DFT results

- Al(N(CH3)2)(iPr-amd) adsorbed on Al-terminated Ni2Al3(10-11), iPr-amd: N,N'-diisopropylacetamidinate: rev-vdW-DF2 longest C-N bond length in the adsorbate 1.57 angstrom